Calculated properties

| Formula | Symmetry | Functional | Volume [Å^3/atom] |
|---|---|---|---|
| SrPbTe₂ | P4/mmm | SG4 | 34.6 |